First-principles data

formula  symmetry  method  calculated smallest valence-to-conduction band separation at the same k-point [eV]
CoWO6C  Pc, No. 7  r2SCAN+U+rVV10  2.84